Simulation summary

formula  space group  theory  efficiency of an ideal solar cell 0.5 μm thick by direct absorption [%]
monoclinic CuSb(PO4)2  No. 11  r2SCAN shifted to the HSE06 gap  29.7